First-principles data

[PET-MAD-S 1.6+D3(BJ) (machine-learned potential)] Mg5Zn3Se6Te2 (space group P1), P1 order with 54% unlike pairs: total energy with respect to the P1 configuration with 58% unlike-atom pairs = 14.56 meV/atom